Calculations on the (001) surface of Cs2HgF4 [I4/mmm] (21.4 Å film) with WC yield an E$_{vac}$ − E$_{CBM}$ of 2.42 eV.
Calculations on Ag$_2$CdGeS$_4$(100) surface [I$\bar{4}$2m, tetragonal] (13.9 Å film) with GGA-PBEsol yield an E$_{vac}$ − E$_{CBM}$ of 5.32 eV.
With r2SCAN+rVV10, we obtain for a nanosheet of Sn$_2$SSe$_3$ [Cm, monoclinic] (2 layers) (remark: doubtful) an E$_{vac}$ − E$_{CBM}$ of 5.21 eV.
With vdW-DF2, we obtain for BNbO$_4$(110) surface [F$\bar{4}$3m, cubic] (8.1 Å film) an E$_{vac}$ − E$_{CBM}$ of 6.01 eV.
Calculations on the (010) surface of Ga3Al2NP4 [Cm] (3.7 Å film) with r²SCAN yield an E$_{vac}$ − E$_{CBM}$ of 3.46 eV.
Calculations on a nanosheet of BiIn$_3$Te$_6$ [P2$_1$/m, monoclinic] (1 layer) with HSE06+D3(BJ) yield an E$_{vac}$ − E$_{CBM}$ of 4.18 eV.
With r²SCAN, we obtain for a film, in (100) orientation, of Tl$_2$HSBr (about 12 Å thick (on the ordered crystal's own axes), with Cs for the outermost Tl) an E$_{vac}$ − E$_{CBM}$ of 1.92 eV.
With GGA-PBEsol, we obtain for the (110) surface of half-Heusler TiNiGe [F-43m] (9.9 Å film) an E$_{vac}$ − E$_{CBM}$ of 4.22 eV.
With r2SCAN+D4, we obtain for AgCd$_2$GaSe$_4$(010) surface [Cm, monoclinic] (10.4 Å film) an E$_{vac}$ − E$_{CBM}$ of 4.32 eV.
Calculations on PbO$_2$(100) surface [Pnma, orthorhombic] (4.1 Å film) with r²SCAN yield an E$_{vac}$ − E$_{CBM}$ of 6.84 eV.
Calculations on YTaO$_4$(110) surface [I4$_1$md, tetragonal] (12.2 Å film) with HSE06 yield an E$_{vac}$ − E$_{CBM}$ of 2.95 eV.
Calculations on CdHg$_4$S$_2$Se$_3$(100) surface [Imm2, orthorhombic] (8.5 Å film) with HSE06 yield an E$_{vac}$ − E$_{CBM}$ of 4.55 eV.